{"compound": "amorphous In-Ga-Zn oxide (In:Ga:Zn = 5:1:3)", "system": "In atom (bonded to 5 O; 3.33 Å from the defect) at interstitial H (charge +1; as a hydroxyl; nearest metals In at 2.5 Å, In at 2.6 Å, In at 2.7 Å, In at 2.7 Å and In at 3.0 Å)", "method": "HSE06 on r²SCAN geometries", "remark": "such values missed their lab check, which had only other elements; a learned potential made the glass; the sign means little, as η is near 1", "¹¹⁵In quadrupole coupling C_Q (eQV_zz/h) [MHz]": -231}
{"compound": "antipolar orthorhombic (Pbca) ZrO2 doped with 6.25 cat.% Al, charge-compensated by oxygen vacancies on 1.56% of the O sites", "system": "in-plane cell vectors of the polar phase's (001) plane scaled by +3% biaxial strain, own orientation of lowest energy, one special quasi-random Zr30Al2O63 cell", "method": "r2SCAN", "remark": "not checked against measurements", "computed E_gap (counting any defect levels) [eV]": 4.02}
{"compound": "gas-phase reaction WCl(NMe2)5 → WCl(NMe2)4 + NMe2", "method": "a collision-limit estimate on ωB97M-V//PBE0-D3(BJ)", "remark": "not checked against measurements", "log10 k_∞ (s⁻¹), upper bound, 200 °C": 2.7, "log10 k_∞ (s⁻¹), upper bound, 300 °C": 5.9, "log10 k_∞ (s⁻¹), upper bound, 400 °C": 8.1}
{"compound": "amorphous oxide of In and Ga in the atomic ratio 1:1", "system": "O atom (bonded to 1 In and 2 Ga at 1.86 to 2.13 Å), quenched structure 1, no defects", "method": "HSE06 on r²SCAN geometries", "remark": "such values missed their lab check; a learned potential made the glass", "C_Q(¹⁷O) [MHz]": 4.98}
{"compound": "LuAgSn", "space_group": "P-62m", "system": "r2SCAN structure", "method": "r²SCAN + SOC", "resistivity–mean free path product for transport along a, constant-λ approximation [×10⁻¹⁶ Ω m²]": 101, "ρ₀λ product along c (constant mean free path approximation) [×10⁻¹⁶ Ω m²]": 47.1, "ρ_0λ from the directionally averaged conductivity in the constant-mean-free-path approximation [×10⁻¹⁶ Ω m²]": 73.2}
{"compound": "3-layer stack of GaSe in AbbA BccB CbbC stacking", "system": "stacking listed bottom to top, anions in uppercase", "method": "r²SCAN+rVV10", "perpendicular separation of neighbouring atomic planes across the gap between layers 1 and 2 from the bottom [Å]": 3.296, "perpendicular separation of neighbouring atomic planes across the gap between layers 2 and 3 from the bottom [Å]": 3.328}
{"compound": "bare Pt(111)", "system": "reaction Hf(NMe2)4 → C8H23HfN4* + H* (by C-H scission; Hf(NMe2)4 = tetrakis(dimethylamido)hafnium) at a full inhibitor layer of 3-hexyne (bound by hexyne → C6H9* + ½ H2; 3.0 per nm²), less one molecule per cell,, 1.67 nm² cell", "method": "rev-vdW-DF2//r²SCAN+rVV10", "remark": "not checked against measurements", "energy of the transition state with respect to the separated reactants [eV]": -0.36, "activation energy E_a referenced to the adsorbed state [eV]": 0.54, "inhibitor-induced shift in transition-state energy (inhibited minus uninhibited surface, each at its best site) [eV]": 2.41, "energy of the adsorbed products relative to the separated reactants [eV]": -0.81}
{"compound": "low quartz (SiO2)", "system": "(C(Si) + Li(i)) complex, charge -1, C1 symmetry, local vibrational mode: the 3rd highest of 3, in a phonon gap", "method": "HSE06 at r²SCAN's lattice", "remark": "its lab check passed, but had no case like this", "harmonic frequency [cm-1]": 994}